Q: What does r2SCAN+rVV10 give for the reaction Hf(MeCp)2Me(OMe) → C14H19HfO* + H* (by C-H scission; Hf(MeCp)2Me(OMe) = methoxo(methyl)bis(methylcyclopentadienyl)hafnium) at a full inhibitor layer of ethanol (bound by EtOH → C2H5O* + ½ H2; 5.7 per nm²) on clean ruthenium (0001) surface (1.57 nm² supercell) (remark: an unconfirmed saddle)?
A: The d(C–H) of the reacting pair at the TS is 1.65 angstrom, the d(H–Ru) of the reacting pair at the TS is 1.68 angstrom and the d(C–Ru) of the reacting pair at the TS is 2.37 angstrom.